Simulation summary

According to r²SCAN ΔSCF on r²SCAN+rVV10 geometries, an N atom (in C8H25MoN4; bonded to H, 2 C and Mo) of reacted Mo(NMe2)4 (turned into C8H25MoN4 (with H from the slab, on O)) on amorphous SiO2 with 4.1 OH per nm² (coverage 0.69 per nm²) (remark: not checked against measurements; one small patch, and a learned potential made the glass; the surface is metastable, as it has a lower form; other products may be lower) has a core-level N 1s binding-energy shift (relative to N bonded to 2 C and Mo in gaseous Mo(NMe2)4) of 1.84 eV, an initial-state part of the N 1s shift (relative to N bonded to 2 C and Mo in gaseous Mo(NMe2)4) of 1.69 eV and a final-state (screening) part of the N 1s shift (relative to N bonded to 2 C and Mo in gaseous Mo(NMe2)4) of 0.15 eV. According to HSE06 ΔSCF on r²SCAN+rVV10 geometries, an N atom (in H4NSi; bonded to 2 H and Si; accepting an H bond from N) of the adsorbed product of the step N-SiH2I* + NH3 → N-SiH2(NH2)* + HI (earlier: SiH2I2 binds at N-H and loses I as HI) on (0001) surface of β-Si3N4 with NH2 and NH coverages of 6.0 and 6.0 nm⁻² (coverage 0.67 per nm²) (remark: not checked against measurements; the product may have lower forms) has a N 1s CLS relative to N coordinated to 3 H in an isolated NH3 molecule of -2.28 eV.